Simulation summary

When Ba2Sc2O5 [C2/m] is calculated with PBEsol, the formation energy is -3.2 eV per atom.
We ran HSE12s on Ba3Ca2Bi2O2 [P-4m2] and found that its volume is 30 Å³ per atom.